Simulation summary

- monoclinic C4H8CuN4O8 (No. 15): r2SCAN+rVV10 shifted to the HSE06 gap refractive index at 589 nm in a direction 27° from the a axis 1.53, refractive index (589 nm, 49° from c) 1.74, index of refraction for b-polarized light (589 nm) 1.77
- PtSiP (P21): r²SCAN mean Pt Bader volume 20.3 Å3, mean Si Bader volume 11.0 Å3, mean P Bader volume 17.2 Å3
- monoclinic C8H16N2O8S2 (No. 14): r2SCAN+rVV10 mean C Bader volume 9.0 Å3, mean H Bader volume 5.0 Å3, mean O Bader volume 17.4 Å3, mean N Bader volume 13.2 Å3, mean S Bader volume 3.7 Å3
- hexagonal Ga2P2Sr (No. 194): r²SCAN energy spacing of the two uppermost valence bands 1.35 eV
- orthorhombic Mg4STe3 (No. 25): r2SCAN+rVV10 number of 5s electrons per tellurium atom in filled states 1.9, occupied Te 5s band centre relative to the VBM -10.08 eV, number of 5p electrons per tellurium atom in filled states 5.3, occupied Te 5p band centre relative to the VBM -1.57 eV, number of 3p electrons per sulfur atom in filled states 5.4, occupied S 3p band centre relative to the VBM -2.70 eV
- monoclinic Al4Ge2Y3 (No. 12): r²SCAN first-neighbor distance r(Al–Ge) 2.46 angstrom, first-neighbor distance r(Y–Al) 3.13 angstrom
- LaPtSn3 (Cmmm): r²SCAN mean interband ε″ (800–2500 nm) 28
- monoclinic La5Pd5Pt2 (No. 12): r²SCAN maximum ρλ over the transport axes 27.2 ×10⁻¹⁶ Ω m²
- Li3BN2 (P21/c): r2SCAN shifted to the HSE06 gap absorption threshold for vertical transitions at α = 1 μm⁻¹ 5.10 eV, calculated absorption onset relative to the band gap 0.39 eV, absorption threshold for vertical transitions at α = 10 μm⁻¹ 5.46 eV, linear absorption coefficient (direct transitions, 589 nm) 0.00 per μm, photovoltaic efficiency limit of a 0.5 μm film from direct optical transitions 0.0 %
- Ca2CoRhO6 (P-1): r2SCAN+U mean Ca Bader volume 11.5 Å3, mean Co Bader volume 7.4 Å3, mean Rh Bader volume 9.9 Å3, mean O Bader volume 12.0 Å3
- Bi4MnTe7 (C2/m): r2SCAN+rVV10 first-neighbor distance r(Mn–Te) 2.79 angstrom, first-neighbor distance r(Bi–Te) 2.95 angstrom
- Zr2Mn3Ni4 (C2/m): r²SCAN magnetization M 0.00 Bohr magnetons per atom